In experiments on NaBr (Fm-3m), the surface energy is 0.178 J/m² ((001) face, extrapolated to 0 K, cleavage or contact angle). According to DFT (r2SCAN), a (21-30)-oriented surface of sodium bromide (NaBr) [P6_3/mmc] has a surface energy of 0.16 J/m². At the r2SCAN+rVV10 level, the (0001) surface of RbK2Ag3P2 [R-3m] shows a surface energy of 0.40 J/m². According to DFT (r2SCAN), a (010)-oriented surface of ZnBeO2 [Pna2_1] has a surface energy of 1.29 J/m². At the DFT (r2SCAN) level, a (11-22)-oriented surface of C14 WFe2 shows a surface energy of 2.87 J/m².